Calculated properties

Calculations on a Ga atom (bonded to 5 O at 1.85 to 2.02 Å) in glassy InGaZnO4 (defect-free quenched configuration #6) with HSE06 on r2SCAN geometries (remark: such values missed their lab check; a learned potential made the glass) yield a C_Q(⁷¹Ga) of -8.6 MHz.